DFT results

Hf2VTe6 (C2/m) / HSE06+D3(BJ) / formation energy from the elements -0.8 eV per atom
LaCrC2 (Amm2) / PBEsol / formation energy from the elements -0.1 eV per atom
CsGeBiBr6 (P312) / mBEEF / formation energy from the elements -1.1 eV per atom
AlTiTaO6 (P42nm) / r2SCAN / formation energy from the elements -3.3 eV per atom